Within r2SCAN, triclinic lithium ditungstate (Li2W2O7) in P-1 (600 K) is found to have a heat-carrier mean free path (median) of 22 nm, a median group speed of heat-conducting phonon modes of 2.3 km/s and a median phonon scattering time for heat-carrying modes of 8.4 ps.
Within r2SCAN+U, tetragonal vanadium(II) fluoride (VF2) in P42/mnm (300 K) is found to have a heat-carrier mean free path (median) of 22 nm, a median group speed of heat-conducting phonon modes of 2.9 km/s and a median phonon scattering time for heat-carrying modes of 6.7 ps.
Within r2SCAN, half-Heusler CoSbZr (300 K) is found to have a heat-carrier mean free path (median) of 43 nm, a median group speed of heat-conducting phonon modes of 2.9 km/s and a median phonon scattering time for heat-carrying modes of 15 ps.
perovskite NaSbO3 in Pnma (at 600 K) was studied in r2SCAN, where its heat-carrier mean free path (median) equals 12 nm, its median group speed of heat-conducting phonon modes equals 3.6 km/s and its median phonon scattering time for heat-carrying modes equals 3.2 ps.
Within r2SCAN+rVV10, monoclinic La4N2STe2 in C2/m (600 K) is found to have a heat-carrier mean free path (median) of 8.5 nm, a median group speed of heat-conducting phonon modes of 2.0 km/s and a median phonon scattering time for heat-carrying modes of 5.0 ps.
BaAl2SnS6 in C2/c (at 600 K) was studied in r2SCAN+rVV10, where its heat-carrier mean free path (median) equals 20 nm, its median group speed of heat-conducting phonon modes equals 2.5 km/s and its median phonon scattering time for heat-carrying modes equals 7.4 ps.
Within r2SCAN, monoclinic Ca2InO6Sb in P21/c (600 K) is found to have a heat-carrier mean free path (median) of 16 nm, a median group speed of heat-conducting phonon modes of 3.5 km/s and a median phonon scattering time for heat-carrying modes of 3.6 ps.
tetragonal KNaNbO5Pr in P4/nmm (300 K) was studied in r2SCAN, where its heat-carrier mean free path (median) equals 28 nm, its median group speed of heat-conducting phonon modes equals 2.6 km/s and its median phonon scattering time for heat-carrying modes equals 8.4 ps.
orthorhombic F4KPr in Pnma (300 K) was studied in r2SCAN, where its heat-carrier mean free path (median) equals 13 nm, its median group speed of heat-conducting phonon modes equals 2.4 km/s and its median phonon scattering time for heat-carrying modes equals 5.2 ps.
Within r2SCAN, PtIn6Ge2O9 in Fm-3m (at 300 K) is found to have a heat-carrier mean free path (median) of 19 nm, a median group speed of heat-conducting phonon modes of 2.5 km/s and a median phonon scattering time for heat-carrying modes of 5.6 ps.
hexagonal AuCoO2 in P63/mmc (600 K) was studied in r2SCAN+U, where its heat-carrier mean free path (median) equals 36 nm, its median group speed of heat-conducting phonon modes equals 4.0 km/s and its median phonon scattering time for heat-carrying modes equals 8.3 ps.
monoclinic Ba2O6SrU in P21/c (300 K) was studied in r2SCAN, where its heat-carrier mean free path (median) equals 21 nm, its median group speed of heat-conducting phonon modes equals 2.3 km/s and its median phonon scattering time for heat-carrying modes equals 8.9 ps.